Relaxed structures from a DFT study of InMe3 adsorbed on GaAs(100)-(2×2), ending in As-S pairs

They can include metastable forms and reference structures, such as a clean host or a free molecule. Learned potentials proposed many of the starting structures, and made any amorphous part.

A slab (As36C3Ga32H13InS4), relaxed in r2SCAN+rVV10 with the first 36 atoms held:
89
Lattice="11.2952 0 0 0 11.2952 0 0 0 34" pbc="T T F"
H 3.928 4 5
H 10.191 4.471 5
H 9.575 9.648 5
H 4.544 10.119 5
As 6.583 0.917 6.046
As 1.889 1.906 6.046
As 0.935 6.565 6.046
As 7.536 7.554 6.046
As 3.643 3.648 6.442
As 10.476 4.823 6.442
As 9.291 9.296 6.442
As 4.828 10.471 6.442
Ga 2.82 0.202 7.57
Ga 5.652 2.622 7.57
Ga 0.201 2.829 7.589
Ga 2.623 5.642 7.589
Ga 8.467 5.849 7.57
Ga 0.004 8.27 7.57
Ga 5.848 8.477 7.589
Ga 8.271 11.29 7.589
As 9.883 1.412 8.9
As 7.059 4.236 8.859
As 4.236 7.059 8.9
As 1.412 9.883 8.859
As 4.236 1.412 9.121
As 9.883 7.059 9.121
As 1.412 4.236 9.159
As 7.059 9.883 9.159
Ga 0 0 10.432
Ga 5.648 0 10.432
Ga 2.824 2.824 10.432
Ga 8.471 2.824 10.432
Ga 0 5.648 10.432
Ga 5.648 5.648 10.432
Ga 2.824 8.471 10.432
Ga 8.471 8.471 10.432
As 1.454 1.36 11.845
As 7.019 1.461 11.844
As 4.3 4.18 11.841
As 9.819 4.293 11.84
As 7.103 7.009 11.846
As 1.368 7.112 11.848
As 9.948 9.826 11.847
As 4.171 9.939 11.841
Ga 8.495 0 13.095
Ga 11.267 2.821 13.088
Ga 2.848 5.647 13.088
Ga 5.627 8.476 13.088
Ga 5.664 2.835 13.414
Ga 8.461 5.637 13.421
Ga 0.016 8.483 13.432
Ga 2.807 11.279 13.42
As 9.878 1.418 14.438
As 1.408 4.235 14.393
As 4.236 7.063 14.428
As 7.054 9.889 14.403
As 4.241 1.404 14.889
As 7.067 4.23 14.927
As 9.883 7.059 14.913
As 1.413 9.884 14.95
Ga 2.568 2.889 16.028
Ga 11.178 0.233 16.085
Ga 8.582 2.597 16.1
Ga 0.227 5.526 16.059
Ga 5.584 5.904 16.055
Ga 2.945 8.244 16.085
Ga 8.24 8.591 16.059
Ga 5.875 11.184 16.075
S 10.433 3.696 17.237
S 3.677 4.787 17.159
S 4.786 9.342 17.238
S 9.333 10.426 17.228
As 7.68 0.779 17.6
As 0.789 2.05 17.59
As 2.029 6.429 17.585
As 6.438 7.696 17.589
H 4.288 1.429 17.953
H 7.031 4.163 17.993
C 4.235 1.596 19.033
C 6.84 4.229 19.068
H 3.225 1.357 19.369
H 7.057 5.248 19.394
H 4.93 0.897 19.506
In 4.777 3.66 19.54
H 7.54 3.553 19.564
H 2.535 4.616 20.799
H 3.795 5.863 20.851
C 3.599 4.796 20.957
H 3.849 4.5 21.977

A slab (As36C3Ga32H13InS4), relaxed in r2SCAN+rVV10 with the first 36 atoms held:
89
Lattice="11.2952 0 0 0 11.2952 0 0 0 34" pbc="T T F"
H 3.928 4 5
H 10.191 4.471 5
H 9.575 9.648 5
H 4.544 10.119 5
As 6.583 0.917 6.046
As 1.889 1.906 6.046
As 0.935 6.565 6.046
As 7.536 7.554 6.046
As 3.643 3.648 6.442
As 10.476 4.823 6.442
As 9.291 9.296 6.442
As 4.828 10.471 6.442
Ga 2.82 0.202 7.57
Ga 5.652 2.622 7.57
Ga 0.201 2.829 7.589
Ga 2.623 5.642 7.589
Ga 8.467 5.849 7.57
Ga 0.004 8.27 7.57
Ga 5.848 8.477 7.589
Ga 8.271 11.29 7.589
As 9.883 1.412 8.9
As 7.059 4.236 8.859
As 4.236 7.059 8.9
As 1.412 9.883 8.859
As 4.236 1.412 9.121
As 9.883 7.059 9.121
As 1.412 4.236 9.159
As 7.059 9.883 9.159
Ga 0 0 10.432
Ga 5.648 0 10.432
Ga 2.824 2.824 10.432
Ga 8.471 2.824 10.432
Ga 0 5.648 10.432
Ga 5.648 5.648 10.432
Ga 2.824 8.471 10.432
Ga 8.471 8.471 10.432
As 1.456 1.36 11.84
As 7.014 1.466 11.849
As 4.301 4.179 11.846
As 9.818 4.291 11.845
As 7.103 7.007 11.841
As 1.37 7.109 11.844
As 9.945 9.829 11.841
As 4.172 9.941 11.845
Ga 8.493 0.001 13.092
Ga 11.271 2.816 13.086
Ga 2.847 5.648 13.092
Ga 5.63 8.472 13.087
Ga 5.661 2.837 13.433
Ga 8.448 5.636 13.422
Ga 0.015 8.483 13.413
Ga 2.808 11.291 13.421
As 9.888 1.405 14.435
As 1.414 4.225 14.394
As 4.245 7.057 14.43
As 7.065 9.878 14.4
As 4.231 1.416 14.915
As 9.873 7.067 14.889
As 1.404 9.893 14.925
As 7.055 4.24 14.953
Ga 0.18 5.506 16.022
Ga 2.964 8.293 16.05
Ga 11.181 0.226 16.1
Ga 8.583 2.59 16.077
Ga 2.581 2.936 16.073
Ga 5.536 5.891 16.101
Ga 8.243 8.586 16.074
Ga 5.881 11.183 16.05
S 10.429 3.692 17.233
S 4.786 9.35 17.233
S 9.328 10.428 17.245
S 3.661 4.798 17.253
As 2.004 6.455 17.469
As 7.677 0.78 17.579
As 0.783 2.038 17.599
As 6.446 7.703 17.602
H 9.963 7.213 17.989
H 1.115 9.714 17.99
C 10.025 7.059 19.07
C 1.322 9.643 19.061
H 2.379 9.842 19.235
H 9.799 6.016 19.295
H 9.275 7.7 19.54
H 0.723 10.406 19.566
In 0.708 7.668 19.811
H 1.453 5.706 21.574
C 1.6 6.786 21.571
H 2.668 7 21.606
H 1.136 7.198 22.468

A slab (As36C3Ga32H13InS4), relaxed in r2SCAN+rVV10 with the first 36 atoms held:
89
Lattice="11.2952 0 0 0 11.2952 0 0 0 34" pbc="T T F"
H 3.928 4 5
H 10.191 4.471 5
H 9.575 9.648 5
H 4.544 10.119 5
As 6.583 0.917 6.046
As 1.889 1.906 6.046
As 0.935 6.565 6.046
As 7.536 7.554 6.046
As 3.643 3.648 6.442
As 10.476 4.823 6.442
As 9.291 9.296 6.442
As 4.828 10.471 6.442
Ga 2.82 0.202 7.57
Ga 5.652 2.622 7.57
Ga 0.201 2.829 7.589
Ga 2.623 5.642 7.589
Ga 8.467 5.849 7.57
Ga 0.004 8.27 7.57
Ga 5.848 8.477 7.589
Ga 8.271 11.29 7.589
As 9.883 1.412 8.9
As 7.059 4.236 8.859
As 4.236 7.059 8.9
As 1.412 9.883 8.859
As 4.236 1.412 9.121
As 9.883 7.059 9.121
As 1.412 4.236 9.159
As 7.059 9.883 9.159
Ga 0 0 10.432
Ga 5.648 0 10.432
Ga 2.824 2.824 10.432
Ga 8.471 2.824 10.432
Ga 0 5.648 10.432
Ga 5.648 5.648 10.432
Ga 2.824 8.471 10.432
Ga 8.471 8.471 10.432
As 1.456 1.359 11.848
As 7.016 1.462 11.846
As 4.3 4.179 11.84
As 9.819 4.292 11.841
As 7.1 7.011 11.844
As 1.37 7.112 11.846
As 9.948 9.828 11.841
As 4.171 9.941 11.847
Ga 11.271 2.824 13.088
Ga 2.853 5.651 13.088
Ga 5.624 8.472 13.096
Ga 8.493 11.291 13.088
Ga 5.659 2.834 13.421
Ga 8.456 5.637 13.414
Ga 0.017 8.488 13.42
Ga 2.808 11.284 13.432
As 9.883 1.409 14.429
As 1.417 4.236 14.393
As 4.242 7.054 14.438
As 7.066 9.878 14.404
As 4.237 1.413 14.913
As 7.052 4.242 14.927
As 9.878 7.068 14.889
As 1.411 9.883 14.95
Ga 0.257 5.583 16.027
Ga 11.174 0.228 16.085
Ga 8.536 2.569 16.056
Ga 2.598 2.946 16.059
Ga 5.538 5.875 16.1
Ga 2.942 8.24 16.085
Ga 8.245 8.583 16.075
Ga 5.879 11.176 16.059
S 10.444 3.686 17.158
S 3.687 4.776 17.237
S 4.787 9.341 17.228
S 9.334 10.426 17.238
As 7.681 0.776 17.59
As 0.796 2.044 17.585
As 2.036 6.423 17.589
As 6.44 7.694 17.6
H 9.836 7.057 17.945
H 7.103 4.31 18.005
C 9.892 6.893 19.026
C 7.297 4.25 19.08
H 7.086 3.232 19.411
H 10.902 7.138 19.359
In 9.36 4.828 19.541
H 9.195 7.59 19.497
H 6.596 4.926 19.575
H 0.324 3.897 20.787
H 10.373 2.637 20.851
C 10.558 3.706 20.952
H 10.312 4.002 21.974

A slab (As36C3Ga32H13InS4), relaxed in r2SCAN+rVV10 with the first 36 atoms held:
89
Lattice="11.2952 0 0 0 11.2952 0 0 0 34" pbc="T T F"
H 3.928 4 5
H 10.191 4.471 5
H 9.575 9.648 5
H 4.544 10.119 5
As 6.583 0.917 6.046
As 1.889 1.906 6.046
As 0.935 6.565 6.046
As 7.536 7.554 6.046
As 3.643 3.648 6.442
As 10.476 4.823 6.442
As 9.291 9.296 6.442
As 4.828 10.471 6.442
Ga 2.82 0.202 7.57
Ga 5.652 2.622 7.57
Ga 0.201 2.829 7.589
Ga 2.623 5.642 7.589
Ga 8.467 5.849 7.57
Ga 0.004 8.27 7.57
Ga 5.848 8.477 7.589
Ga 8.271 11.29 7.589
As 9.883 1.412 8.9
As 7.059 4.236 8.859
As 4.236 7.059 8.9
As 1.412 9.883 8.859
As 4.236 1.412 9.121
As 9.883 7.059 9.121
As 1.412 4.236 9.159
As 7.059 9.883 9.159
Ga 0 0 10.432
Ga 5.648 0 10.432
Ga 2.824 2.824 10.432
Ga 8.471 2.824 10.432
Ga 0 5.648 10.432
Ga 5.648 5.648 10.432
Ga 2.824 8.471 10.432
Ga 8.471 8.471 10.432
As 1.46 1.358 11.84
As 7.014 1.463 11.846
As 4.298 4.181 11.844
As 9.818 4.294 11.841
As 7.101 7.011 11.84
As 1.369 7.112 11.849
As 9.947 9.826 11.845
As 4.171 9.939 11.848
Ga 8.491 0 13.089
Ga 11.279 2.824 13.077
Ga 2.851 5.653 13.095
Ga 5.619 8.463 13.093
Ga 5.665 2.839 13.422
Ga 8.451 5.642 13.415
Ga 0.013 8.484 13.428
Ga 2.805 11.285 13.427
As 9.896 1.409 14.418
As 1.41 4.236 14.392
As 4.252 7.043 14.447
As 7.059 9.875 14.397
As 4.226 1.423 14.909
As 7.056 4.249 14.929
As 9.873 7.061 14.905
As 1.411 9.885 14.946
Ga 8.616 2.641 16.038
Ga 0.225 5.54 16.043
Ga 5.83 11.15 16.035
Ga 11.184 0.236 16.084
Ga 2.58 2.947 16.067
Ga 5.537 5.862 16.129
Ga 2.934 8.235 16.072
Ga 8.228 8.576 16.068
S 10.435 3.698 17.23
S 3.648 4.792 17.247
S 4.776 9.342 17.24
S 9.331 10.426 17.232
As 7.686 0.795 17.46
As 0.784 2.048 17.591
As 2.005 6.441 17.574
As 6.431 7.692 17.61
H 6.208 3.623 17.919
H 7.739 4.329 18.516
C 6.797 3.861 18.81
H 6.215 4.565 19.41
H 4.595 1.065 19.669
In 7.145 2.028 20.013
H 9.831 2.373 20.431
C 5.33 0.916 20.462
H 5.535 11.144 20.554
C 9.065 1.846 21.001
H 9.349 0.798 21.093
H 4.892 1.263 21.4
H 9.022 2.278 22.002

A slab (As36C3Ga32H13InS4), relaxed in r2SCAN+rVV10 with the first 36 atoms held:
89
Lattice="11.2952 0 0 0 11.2952 0 0 0 34" pbc="T T F"
H 3.928 4 5
H 10.191 4.471 5
H 9.575 9.648 5
H 4.544 10.119 5
As 6.583 0.917 6.046
As 1.889 1.906 6.046
As 0.935 6.565 6.046
As 7.536 7.554 6.046
As 3.643 3.648 6.442
As 10.476 4.823 6.442
As 9.291 9.296 6.442
As 4.828 10.471 6.442
Ga 2.82 0.202 7.57
Ga 5.652 2.622 7.57
Ga 0.201 2.829 7.589
Ga 2.623 5.642 7.589
Ga 8.467 5.849 7.57
Ga 0.004 8.27 7.57
Ga 5.848 8.477 7.589
Ga 8.271 11.29 7.589
As 9.883 1.412 8.9
As 7.059 4.236 8.859
As 4.236 7.059 8.9
As 1.412 9.883 8.859
As 4.236 1.412 9.121
As 9.883 7.059 9.121
As 1.412 4.236 9.159
As 7.059 9.883 9.159
Ga 0 0 10.432
Ga 5.648 0 10.432
Ga 2.824 2.824 10.432
Ga 8.471 2.824 10.432
Ga 0 5.648 10.432
Ga 5.648 5.648 10.432
Ga 2.824 8.471 10.432
Ga 8.471 8.471 10.432
As 1.459 1.356 11.838
As 7.026 1.429 11.844
As 4.292 4.202 11.841
As 9.816 4.295 11.837
As 1.403 7.101 11.846
As 9.925 9.835 11.839
As 7.096 7.015 11.853
As 4.176 9.935 11.857
Ga 11.274 2.821 13.068
Ga 2.901 5.691 13.149
Ga 5.624 8.472 13.123
Ga 8.454 11.244 13.147
Ga 5.673 2.838 13.36
Ga 8.455 5.636 13.421
Ga 0.009 8.473 13.361
Ga 2.804 11.287 13.424
As 9.872 1.412 14.407
As 1.413 4.247 14.371
As 7.043 9.818 14.524
As 4.303 7.08 14.559
As 9.912 7.081 14.844
As 4.219 1.475 14.859
As 7.036 4.205 14.879
As 1.346 9.899 14.896
Ga 5.876 0.024 16.021
Ga 8.577 2.625 16.024
Ga 2.581 2.98 16.045
Ga 0.199 5.54 15.998
Ga 2.798 8.242 16.049
Ga 11.139 0.243 16.073
Ga 5.64 5.837 16.188
Ga 8.282 8.48 16.164
S 10.409 3.718 17.196
S 3.656 4.799 17.253
S 4.396 9.732 17.257
S 9.309 10.456 17.256
H 2.705 0.13 17.497
As 7.678 0.843 17.56
As 0.759 2.078 17.556
As 1.968 6.423 17.561
As 7.266 6.867 17.675
C 3.304 10.841 18.196
H 3.915 0.209 18.808
H 2.655 10.243 18.834
In 5.785 8.35 19.266
H 3.994 6.334 19.915
H 7.793 10.143 19.938
H 3.225 7.899 20.219
H 6.224 10.901 20.249
C 4.159 7.341 20.294
C 6.786 9.969 20.313
H 4.438 7.285 21.348
H 6.842 9.676 21.364

A slab (As36C3Ga32H13InS4), relaxed in r2SCAN+rVV10 with the first 36 atoms held:
89
Lattice="11.2952 0 0 0 11.2952 0 0 0 34" pbc="T T F"
H 3.928 4 5
H 10.191 4.471 5
H 9.575 9.648 5
H 4.544 10.119 5
As 6.583 0.917 6.046
As 1.889 1.906 6.046
As 0.935 6.565 6.046
As 7.536 7.554 6.046
As 3.643 3.648 6.442
As 10.476 4.823 6.442
As 9.291 9.296 6.442
As 4.828 10.471 6.442
Ga 2.82 0.202 7.57
Ga 5.652 2.622 7.57
Ga 0.201 2.829 7.589
Ga 2.623 5.642 7.589
Ga 8.467 5.849 7.57
Ga 0.004 8.27 7.57
Ga 5.848 8.477 7.589
Ga 8.271 11.29 7.589
As 9.883 1.412 8.9
As 7.059 4.236 8.859
As 4.236 7.059 8.9
As 1.412 9.883 8.859
As 4.236 1.412 9.121
As 9.883 7.059 9.121
As 1.412 4.236 9.159
As 7.059 9.883 9.159
Ga 0 0 10.432
Ga 5.648 0 10.432
Ga 2.824 2.824 10.432
Ga 8.471 2.824 10.432
Ga 0 5.648 10.432
Ga 5.648 5.648 10.432
Ga 2.824 8.471 10.432
Ga 8.471 8.471 10.432
As 7.037 1.456 11.84
As 4.269 4.186 11.844
As 9.828 4.284 11.85
As 7.106 7.004 11.839
As 1.376 7.091 11.839
As 4.17 9.941 11.838
As 9.941 9.857 11.846
As 1.457 1.359 11.857
Ga 8.541 0.059 13.14
Ga 11.276 2.82 13.116
Ga 2.789 5.603 13.138
Ga 5.626 8.469 13.071
Ga 5.644 2.814 13.367
Ga 8.457 5.635 13.415
Ga 0.036 8.499 13.368
Ga 2.817 11.274 13.435
As 4.218 7.054 14.401
As 7.066 9.901 14.366
As 9.928 1.453 14.545
As 1.372 4.194 14.511
As 9.91 7.104 14.829
As 4.273 1.398 14.885
As 7.013 4.207 14.864
As 1.424 9.843 14.922
Ga 5.503 5.82 15.995
Ga 8.298 8.617 15.969
Ga 5.905 11.169 16.048
Ga 11.272 0.207 16.14
Ga 8.529 2.673 16.111
Ga 2.615 2.848 16.113
Ga 0.15 5.589 16.088
Ga 2.949 8.213 16.076
S 3.685 4.777 17.228
S 9.331 10.425 17.226
S 9.948 4.179 17.276
S 4.878 9.25 17.257
As 6.531 7.599 17.424
H 3.025 11.102 17.353
As 7.683 0.784 17.58
As 2.028 6.421 17.582
As 1.213 1.625 17.732
C 2.581 0.27 18.233
H 6.481 3.917 18.463
H 10.208 7.662 18.459
H 3.365 0.753 18.816
H 2.111 10.793 18.843
In 8.556 5.579 18.89
C 6.93 4.282 19.387
C 9.861 7.2 19.384
H 7.319 3.431 19.948
H 10.721 6.804 19.925
H 6.173 4.806 19.966
H 9.347 7.95 19.982

The free adsorbate (C3H9In), relaxed in r2SCAN+rVV10:
13
C3H9In
In -0.014 0.018 0.008
C -1.306 1.271 1.217
H -1.167 1.018 2.271
H -2.355 1.107 0.972
H -1.069 2.327 1.092
C 1.958 0.699 -0.588
H 2.176 1.698 -0.214
H 2.033 0.708 -1.677
H 2.718 0.01 -0.215
C -0.665 -1.953 -0.623
H 0.093 -2.698 -0.378
H -1.607 -2.241 -0.158
H -0.795 -1.965 -1.707
